SrAgVO4 (space group P2_1/m, no. 11) by DFT (r2SCAN) → distance to the convex hull 66 meV/atom, cohesion energy 5.31 eV/atom, ρ_calc 4.91 g/cm^3